First-principles data

compound & system & functional & remark & largest free energy barrier at 25 °C measured from the reactants or any preceding minimum [kJ mol⁻¹] \\
\hline
the aqueous cleavage of the Si-N bond of Si(NH2)(OH)2-NH2 (a cluster model of silicon nitride) by water & 3 further explicit waters, in pure water, an alternative to the lowest path found, associative path & LC-ωPBE-D3(BJ)/SMD//B3LYP-D4 & this method missed its lab check; ωB97M-V's Si-N barriers are far below those from measured etch rates & 55.5 \\
Ti-N scission by H3PO4 at an oxidized Ti nitride surface (aqueous, cluster model Ti(OH)3-NH2) & 3 addl. explicit H2O, 1 M etchant, alt. path (not lowest found), ligand association at the metal first & LC-ωPBE-D3(BJ)/SMD//B3LYP-D4 & this method missed its lab check; the metal has fewer neighbors than in many solids, so may react far more easily than its film; the metal may hold too few waters; ωB97M-V's barriers on metals are below measured ones & 56.0 \\